At the BSE on r2SCAN level, Zn(N3)2 in P21/c, monoclinic shows a linear dichroism of the N K edge of 6.84 Mb and a depth of the N K edge's first peak under the conduction band by the Bethe-Salpeter equation of 3.1 eV.
At the BSE on r2SCAN level, La(CO3)(NO3) in P-6m2, hexagonal shows a linear dichroism of the N K edge of 20.78 Mb and a depth of the N K edge's first peak under the conduction band by the Bethe-Salpeter equation of 5.6 eV.
According to BSE on r2SCAN, CaAl3(NO2)F12 in Cmcm, orthorhombic has a linear dichroism of the N K edge of 23.34 Mb and a depth of the N K edge's first peak under the conduction band by the Bethe-Salpeter equation of 10 eV.